crystal & symmetry & system & functional & free-carrier plasma energy [eV] \\
\hline
Hf$_{5}$Sn$_{3}$ & P6$_{3}$/mcm & - & r²SCAN+rVV10, from the optical spectrum & 2.68 \\
Sb$_{3}$Te$_{2}$ & R$\bar{3}$m & - & r²SCAN, from the optical spectrum & 5.30 \\
Te$_{3}$Zr$_{2}$ & C2/m & - & r²SCAN, from the optical spectrum & 3.27 \\
Al$_{2}$BaIn$_{2}$ & I4/mmm & - & r²SCAN, from the optical spectrum & 3.95 \\
parkerite-type Bi$_{2}$Rh$_{3}$S$_{2}$ & - & - & r²SCAN, from the optical spectrum & 2.47 \\
Sc4TiN5 & I4/m & wavelength: 555, thickness: 200 & PBEsol, from the optical spectrum & 4.16 \\
CN$_{3}$Y$_{8}$ & R$\bar{3}$m & - & r²SCAN, from the optical spectrum & 3.22 \\
NbO$_{6}$RuSr$_{2}$ & I4/m & - & r²SCAN, from the optical spectrum & 2.20 \\
CoGa$_{2}$Hf & I4mm & - & r²SCAN, from the optical spectrum & 1.26 \\
Ge$_{3}$Mo$_{5}$ & I4/mcm & wavelength: 250, thickness: 10 & PBEsol, from the optical spectrum & 3.12 \\
SbSc$_{5}$Se$_{4}$ & Immm & wavelength: 555, thickness: 200 & PBEsol, from the optical spectrum & 4.70 \\
Al$_{3}$CuNb$_{2}$ & R$\bar{3}$m & - & r²SCAN+rVV10, from the optical spectrum & 1.99 \\
Ti3AlN & Pm-3m & wavelength: 633, thickness: 10 & PBEsol, from the optical spectrum & 2.04 \\
HfN$_{4}$Ti$_{3}$ & Cmmm & - & r²SCAN, from the optical spectrum & 6.98 \\
Ti2AlSi3 & Amm2 & wavelength: 300, thickness: 10 & PBEsol, from the optical spectrum & 3.32 \\
B$_{3}$Nb$_{2}$ & Cmcm & - & r²SCAN, from the optical spectrum & 5.66 \\